DFT results

r²SCAN+D3(BJ) gives orthorhombic ordered Cd₀.₅Hg₀.₅O (space group Pmmn, no. 59) an average distance between Cd and its 2 nearest neighbours of 2.341 Å.